r2SCAN+rVV10 predicts that Sn3As [Pmm2] has a bare conduction-electron plasma energy E_p of 6.29 eV, a lowest unscreened intraband plasma energy over electric-field directions of 5.40 eV, a lowest plasmon frequency of 14.69 eV, a Q_LSP (−ε′/ε″) at 633 nm of 0.85, a solar absorptance at zero transmittance of 25 % and a VLT (10 nm film) of 14 %.
r2SCAN+U+rVV10 gives Na2Mn2(C2O4)3·2H2O [P21/c] an occupation n_3d per Mn atom of 5.2, an occupied Mn 3d band centre relative to the VBM of -2.11 eV, an occupation n_1s per H atom of 0.4, an occupied H 1s band centre relative to the VBM of -8.50 eV, an occupation n_2p per C atom of 1.9 and an occupied C 2p band centre relative to the VBM of -7.47 eV.
r2SCAN predicts that Al8Si [I4/mmm] has an ε_2^inter(3 eV) of 8.5 and an ε_2^inter(5 eV) of 1.7.
r2SCAN gives Fe4NiPt5 [P4/mmm] a CIELAB lightness of 83, an a* of -2, a b* of -1 and a chroma (C*_ab) of 2.
r2SCAN+rVV10 gives RbPHSe3 [C2/m] a formation energy of -0.54 eV per atom.
r2SCAN predicts that Pd2Cu9Au [P4/mmm] has a CIELAB lightness of 84, an a* of 2, a b* of 7 and a chroma (C*_ab) of 7.
r2SCAN+rVV10 gives KCaIBr2 [Cmcm] an E(VB) − E(VB−1) of 0.00 eV.
r2SCAN predicts that CaYMg2Au4 [R-3m] has a calcium 3d density of states at the Fermi energy per eV per calcium atom of 0.56, an yttrium 4d density of states at the Fermi energy per eV per yttrium atom of 1.36 and a gold 5d density of states at the Fermi energy per eV per gold atom of 0.064.